Computed values

Task: estimate the r2SCAN result for InPO4 (space group I41/amd).
Answer: elastic tensor component C13 133.9 GPa, elastic tensor component C33 415.7 GPa, elastic tensor component C44 76.91 GPa, Poisson's ratio from the Hill-averaged bulk and shear moduli 0.316, v_L (polycrystal) 6.943 km s⁻¹ and shear sound speed (polycrystalline) 3.600 km s⁻¹

Q: What does HSE06 give for KSrSb (space group P4/nmm)?
A: The mean atomic volume is 44.4 Å³/atom.

Q: What does PBEsol give for Sc2Co2Al (space group Immm) (remark: without LO-TO splitting)?
A: The ω_max(Γ) is 364 cm^-1.

Task: estimate the PET-OMAD-S (machine-learned potential) result for SnHfSiGeO7 (space group P1) (-3.6% strain along the [001] axis, no transverse cell relaxation).
Answer: strain energy E_s 7.695 meV atom⁻¹ and σ (uniaxial, tension positive) -5.246 GPa

Q: What does RS-DDH give for Zn2Hf2SO5 (space group P1)?
A: The calculated energy band gap is 4.04 eV.

Task: estimate the HSE06 result for Si2CGe (space group P-4m2) (-1% uniaxial deformation along [100]) (remark: doubtful).
Answer: calculated smallest valence-to-conduction band gap at the same k-point 0.246 eV

Q: What does PBEsol give for double perovskite Ca2LaTaO6?
A: The shear sound speed (polycrystalline) is 3.220 km s⁻¹ and the θ_D^el is 446.9 K.

Task: estimate the TM result for ScGaAl2N4 (space group Cmmm) (+1.2% uniaxial deformation along [100]).
Answer: mean atomic volume 9.5 Å³/atom

Q: What does LDA+U give for Ti3GeO8 (space group C222)?
A: The calculated energy band gap is 2.68 eV.

Task: estimate the PBEsol result for TaVGe (space group P4/nmm).
Answer: calculated energy band gap 0.00 eV

Task: estimate the LDA result for ordered Ge0.5Si0.5O2 (space group P2/c).
Answer: mean atomic volume 8.3 Å³/atom

Q: What does PET-OMAD-S (machine-learned potential) give for In3Al2N2P3 (space group R3m) (-1.2% uniaxial strain along [1-100])?
A: The lowest zone-centre optic mode frequency (negative when imaginary) is 28.32 cm^-1.